First-principles data

Within r2SCAN+rVV10, C₁₄H₂₀ClN in P2₁ is found to have a mean Bader basin volume V_Bader of C of 9.5 Å³, a mean Bader basin volume V_Bader of H of 6.2 Å³, a mean Bader basin volume V_Bader of N of 8.5 Å³ and a mean Bader basin volume V_Bader of Cl of 33.7 Å³.
HfZrZn₂Ga in Amm2 was studied in r²SCAN, where its mean Bader basin volume V_Bader of Hf equals 16.3 Å³, its mean Bader basin volume V_Bader of Zr equals 16.1 Å³, its mean Bader basin volume V_Bader of Zn equals 16.7 Å³ and its mean Bader basin volume V_Bader of Ga equals 20.7 Å³.
SrY₂Ni₄Ga₂ in C2/m was studied in r²SCAN, where its mean Bader basin volume V_Bader of Sr equals 18.8 Å³, its mean Bader basin volume V_Bader of Y equals 16.8 Å³, its mean Bader basin volume V_Bader of Ni equals 18.6 Å³ and its mean Bader basin volume V_Bader of Ga equals 20.0 Å³.
MgRhPt₂B in P4/mmm was studied in r²SCAN, where its mean Bader basin volume V_Bader of Mg equals 5.7 Å³, its mean Bader basin volume V_Bader of Rh equals 17.9 Å³, its mean Bader basin volume V_Bader of Pt equals 20.8 Å³ and its mean Bader basin volume V_Bader of B equals 5.4 Å³.
Within r²SCAN, Sc2Cu3Al in P63/mmc is found to have a mean Bader basin volume V_Bader of Sc of 11.7 Å³, a mean Bader basin volume V_Bader of Cu of 18.7 Å³ and a mean Bader basin volume V_Bader of Al of 12.9 Å³.
TiMo₇ in P4/mmm was studied in r²SCAN, where its mean Bader basin volume V_Bader of Ti equals 9.9 Å³ and its mean Bader basin volume V_Bader of Mo equals 16.4 Å³.
VNi6Pt in P-6m2 was studied in r²SCAN, where its mean Bader basin volume V_Bader of V equals 9.5 Å³, its mean Bader basin volume V_Bader of Ni equals 10.9 Å³ and its mean Bader basin volume V_Bader of Pt equals 16.1 Å³.
Within r²SCAN, K4Mo3O7(O2)4·2H2O in P-1 is found to have a mean Bader basin volume V_Bader of K of 19.7 Å³, a mean Bader basin volume V_Bader of Mo of 9.5 Å³, a mean Bader basin volume V_Bader of O of 15.9 Å³ and a mean Bader basin volume V_Bader of H of 1.9 Å³.